First-principles data

α-cristobalite SiO₂(101) surface with 4.9 single silanol groups per nm², band of the O-H stretch of OH bonded to Si (one mode per cell) at the reacting site after the step O-H* + Hf(OiPr)4 → O-Hf(OiPr)3* + iPrOH, 1.6 nm² per periodic cell | PBEsol (remark: another conformer than in r2SCAN+rVV10; the product may have lower forms) | average length of the stretching bonds: 0.976 Å